{"compound": "cubic NiFe₄W", "space_group": "#216", "method": "DFT-r2SCAN", "nearest neighbours (Fe–Fe) [Å]": 2.33, "nearest neighbours (Fe–Ni) [Å]": 2.73, "nearest neighbours (W–Fe) [Å]": 2.73}
{"compound": "cubic UFr₂Br₆", "space_group": "#225", "method": "r2SCAN+U", "nearest neighbours (U–Br) [Å]": 2.79, "nearest neighbours (Fr–Br) [Å]": 4.01}